Simulation summary

compound, space group, system, functional, result
VSe2, P-6m2, "sheet, 1 layer", r2SCAN+SOC, EA 5.2 eV
MgBeSi2As4, I-4, "In substituting for Si (site 2 of 2), 1 in 10", PBEsol, theoretical maximum bandgap in the neighbourhood of the Fermi energy 1.075 eV; theoretical E_LUMO − E_HOMO 0.000 eV
BaZn2Al, R-3m, "(11-20) surface, 6.6 Å film", HSE12s, vacuum work function 3.2 eV
HfZr2, P6/mmm, "neutral Hf interstitial, 36-atom cell", r2SCAN+SOC, density of states N(E) averaged over approximately E_F ± 0.4 eV 0.857 states/eV per atom
TiGeN2O, Cc, "(010) surface, 9.0 Å film", HISS, ionization potential 6.5 eV
LuZn2 (110), "Imma, orthorhombic", 9.1-Å-thick slab, r2SCAN, density of states N(E) averaged over approximately E_F ± 0.2 eV 0.589 states/eV per atom
Nb3Te4, "P6_3/m, hexagonal", "magnesium-on-niobium substitution, 1 of 18 replaced", PET-OMat-S (machine-learned potential), energy of substitution 0.5 eV
Bi2O9Si3, "P6_3/m, hexagonal", "silver-on-bismuth substitution, 1 of 4 replaced", r2SCAN+D3(BJ)-ATM, energy of substitution 5.7 eV